Crystal; Symmetry; Theory; Result
NaNi(CO3)2; No. 148; r2SCAN+U; volume 10.3 Å³ per atom
TiP3O9; Cc; r2SCAN+U; "elastic constant (C44) 42.6 GPa; elastic constant (C55) 44.4 GPa; elastic constant (C66) 48.3 GPa; elastic constant (C15) -19.7 GPa; elastic constant (C25) 3.3 GPa; elastic constant (C35) 5.8 GPa"